crystal	space group	case	theory	result
MnNi2Ga3 (110) surface	P4/mmm, No. 123	3.9 Å thick film	DFT (PBEsol)	density of states within about 0.2 eV of the Fermi level 0.546 states/eV per atom; spin polarisation near the Fermi level -15.82 %; largest spin moment on one atom 3.507 μB
Sr2Pt4NiGa3	P-4m2	neutral Ga vacancy (5-fold site), 30-atom cell	N12	density of states within about 0.4 eV of the Fermi level 0.510 states/eV per atom